First-principles data

compound	symmetry	theory	bulk modulus B [GPa]
Ag<sub>2</sub>Ca<sub>3</sub>Zn	Cmmm	DFT (PBEsol)	41
Ga<sub>2</sub>Hf<sub>5</sub>Ru<sub>4</sub>Sc	I4/mmm	DFT (PBEsol)	166
KO<sub>2</sub>Tl	P-3m1	PET-MAD-S 1.6 (machine-learned potential)	80
Ga6As5Sb	Pmm2	DFT (PBEsol)	64